Calculated properties

- BaMg₂PtIn (I4mm, tetragonal): r2SCAN product of resistivity and electron mean free path along the least favourable axis 17.6 ×10⁻¹⁶ Ω m²
- Ag2AuF (R3m): r2SCAN product of resistivity and electron mean free path along the least favourable axis 71.8 ×10⁻¹⁶ Ω m²
- Ag₈Te₂S (C2/m, monoclinic): r2SCAN product of resistivity and electron mean free path along the least favourable axis 42.7 ×10⁻¹⁶ Ω m²
- NdCo₂Ge₂ (I4/mmm, tetragonal): r2SCAN product of resistivity and electron mean free path along the least favourable axis 19.4 ×10⁻¹⁶ Ω m²
- KPdF6 (R-3m): r2SCAN product of resistivity and electron mean free path along the least favourable axis 94.8 ×10⁻¹⁶ Ω m², degree of transport spin polarisation -100 %
- Ca2Pd2Sn (Fdd2): r2SCAN product of resistivity and electron mean free path along the least favourable axis 172 ×10⁻¹⁶ Ω m²
- Tl₅PaS₄ (C2/m, monoclinic): r2SCAN+rVV10 product of resistivity and electron mean free path along the least favourable axis 180 ×10⁻¹⁶ Ω m²
- Ta₂NiPt (P4mm, tetragonal): r2SCAN product of resistivity and electron mean free path along the least favourable axis 20.6 ×10⁻¹⁶ Ω m²
- CrRuPt2 (P4/mmm): r2SCAN product of resistivity and electron mean free path along the least favourable axis 7.49 ×10⁻¹⁶ Ω m², degree of transport spin polarisation 16 %
- TaIr₂ (C2/m, monoclinic): r2SCAN product of resistivity and electron mean free path along the least favourable axis 22.1 ×10⁻¹⁶ Ω m²
- ScNiZn₄ (C2/m, monoclinic): r2SCAN product of resistivity and electron mean free path along the least favourable axis 17.7 ×10⁻¹⁶ Ω m²
- Li6Ni5O10 (P-1): r2SCAN+U product of resistivity and electron mean free path along the least favourable axis 392 ×10⁻¹⁶ Ω m², degree of transport spin polarisation 100 %